We ran PBE (216 sites) on ClV⁺ in 3C-SiC with side Sn+Sn and back Sn at (+2, +2, −2)% strain and found that its axial zero-field splitting (ZFS) constant D is 824.5 MHz, its isotropic ¹³C HFCC at C1 is 77.9 MHz and its carbon-13 dipolar hyperfine constant b at the C1 site is 21.2 MHz.
When NV⁻ in diamond with back Si at (+1, −2, −0.5)% strain is calculated with PBE spin-spin tensor, the axial zero-field splitting (ZFS) constant D is 2783 MHz and the ZFS parameter E is 160 MHz.